Simulation summary

Formula & Space group & Case & Method & Remark & Result \\
\hline
Y6InGa2P3 & C2/m & - & DFT (LDA) & doubtful: it includes the strain energy of another functional's geometry & energy of mixing from Y2InP and Y2GaP in the R-3m structure 9.479 meV/atom \\
SnGeO2 & P4mm & - & DFT (LDA) & - & computed smallest direct gap 1.667 eV \\
PtSnS & Pca2₁ & - & LAK & doubtful: it includes the strain energy of another functional's geometry & formation energy -0.6 eV/atom \\
Zr₃N₂S & P6₃/mmc & - & DFT (LDA) & doubtful: it includes the strain energy of another functional's geometry & formation energy -2.1 eV/atom \\
6H-SiC & - & (0001) in-plane biaxial strain of +0.8% & WC & - & energy relative to the unstrained cell 2.363 meV/atom; mean in-plane stress, positive in tension 4.613 GPa \\
Ba₂Pt₂RhAuB₄ & C222 & - & DFT-r2SCAN & - & volume 18 Å³/atom \\
SrNiTeO₆ & P312 & (0001) in-plane biaxial strain of +1.2% & SevenNet-0+D3(BJ) (machine-learned potential) & - & volume 13 Å³/atom \\
Au₂ZnSiTe₄ & I4̄ & - & DFT-HSE06 & - & computed band gap 0.6 eV \\
NaCdIrH6 & F-43m & at 5 GPa & HISS+SOC & without LO-TO splitting & highest zone-center phonon frequency 2217 cm-1 \\
BiScSb₂S₆ & R3m & - & SevenNet-l3i5+D3(BJ) (machine-learned potential) & - & formation energy -0.8 eV/atom \\
W2MoGeC4 & P3m1 & -0.5% biaxial strain in the (11-20) plane & DFT-PBEsol & - & lowest optical phonon at the zone centre (negative if imaginary) 44.88 cm⁻¹ \\
Ca6ZrO8 & Fm-3m & - & DFT-r2SCAN & - & formation energy -3.3 eV/atom \\